Computed values

When a (111) slab of cubic IrSnSb (No. 216) is calculated with RPBE, the DFT-RPBE CH$_{3}$ adsorption energy is 0.89 eV.
When the (103) surface of ErNi2P2 (I4/mmm) is calculated with RPBE, the DFT-RPBE CH$_{3}$ adsorption energy is 1.02 eV, the RPBE adsorption energy of C is 3.19 eV and the E$_{ads}$(C) − E$_{ads}$(CH$_{3}$) (RPBE) is 2.16 eV.
We ran RPBE on a (001) slab of tetragonal LaCo$_{2}$As$_{2}$ (No. 139) and found that its DFT-RPBE CH$_{3}$ adsorption energy is 0.45 eV.
When a (001) slab of tetragonal Eu$_{2}$Ni$_{3}$Sb$_{4}$ (No. 115) is calculated with RPBE, the DFT-RPBE CH$_{3}$ adsorption energy is 0.82 eV, the RPBE adsorption energy of C is 3.21 eV and the E$_{ads}$(C) − E$_{ads}$(CH$_{3}$) (RPBE) is 2.39 eV.
When the (0001) surface of Pt6In2Ga2B (R-3m) is calculated with RPBE, the DFT-RPBE CH$_{3}$ adsorption energy is 0.45 eV.
We ran RPBE on a (111) slab of cubic MgIrSn (No. 216) and found that its DFT-RPBE CH$_{3}$ adsorption energy is 0.86 eV.
When a (100) slab of tetragonal Cu$_{2}$As (No. 129) is calculated with RPBE, the DFT-RPBE CH$_{3}$ adsorption energy is 0.85 eV.
We ran RPBE on SmPd2P2(103) (I4/mmm, no. 139) and found that its DFT-RPBE CH$_{3}$ adsorption energy is 0.89 eV, its RPBE adsorption energy of C is 3.33 eV and its E$_{ads}$(C) − E$_{ads}$(CH$_{3}$) (RPBE) is 2.44 eV.
We ran RPBE on a (101) slab of tetragonal NiRhSn$_{4}$ (No. 123) and found that its DFT-RPBE CH$_{3}$ adsorption energy is 0.93 eV.
We ran RPBE on a (131) slab of orthorhombic LuCoGe$_{3}$ (No. 65) and found that its DFT-RPBE CH$_{3}$ adsorption energy is 0.63 eV.
We ran RPBE on a (0001) slab of trigonal Rh$_{2}$Cu (No. 164) and found that its DFT-RPBE CH$_{3}$ adsorption energy is 1.13 eV.
We ran RPBE on a (101) slab of tetragonal IrInSn (No. 129) and found that its DFT-RPBE CH$_{3}$ adsorption energy is 0.94 eV.